Simulation summary

[r2SCAN+rVV10] ZrO2, polar orthorhombic phase (Pca21), clamped to the polar phase's (001) plane at -2% biaxial strain, in its own lowest orientation: average Bader charge per Zr atom = 2.69 e, average Bader charge per O atom = -1.34 e
[r2SCAN+rVV10] tetragonal ZrO2 in P42/nmc with non-compensating O vacancies at 3.12% of the O sites, clamped to the polar phase's (001) plane at +2% biaxial strain, in its own lowest orientation, Zr32O62 cell (remark: the atoms moved further after the cell was relaxed, which leaves some stress): average Bader charge per Zr atom = 2.62 e, average Bader charge per O atom = -1.35 e